monoclinic InGa2AlSbAs3 in Cm | LDA | alloy formation enthalpy from the Cm parent compounds InGa2AlSb4 and InGa2AlAs4 14.09 meV atom⁻¹